Computed values

## ZrNbO₄ in R3̄m, rhombohedral
SevenNet-l3i5 (machine-learned potential) results
wavenumber of the lowest-lying optical phonon at the Brillouin zone centre (negative if imaginary): 89.74 cm⁻¹

## YAgSeTe in R3̄m, rhombohedral, fixed LaAgSeTe cell
r2SCAN0 results
theoretical band-gap energy: 3.24 eV

## TiAl₅TaRe₂ in Cm, monoclinic, fixed TiAl₅TaMn₂ cell
AM05 results
DOS near E_F (about ±0.2 eV): 0.505 states/eV per atom

## Ga₄C₃ in R3̄m, rhombohedral, fixed Al₄C₃ cell
GGA-PBEsol results
elastic stiffness c33: 391.7 GPa
elastic stiffness c44: 103.5 GPa
Poisson's ratio (Hill): 0.256
polycrystalline longitudinal elastic wave velocity v_l: 7.366 km s⁻¹
polycrystalline shear wave velocity: 4.219 km s⁻¹
Debye temperature from elastic constants: 618.5 K

## Cs₂AlH₄F in P4/mmm, tetragonal
vdW-DF results
theoretical band-gap energy: 1.95 eV

## Sc₄SnSbTe₂ in P2/m, monoclinic, fixed Sc₄SnAsTe₂ cell
r²SCAN results
DOS near E_F (about ±0.2 eV): 0.303 states/eV per atom

## Ir₂Pd₂CoNi₃Si₄ in Pmm2, orthorhombic
HSE results
theoretical band-gap energy: 0.00 eV

## SrCaP4 in C2, at 3 GPa
r²SCAN results
V/N: 21.1 A^3/atom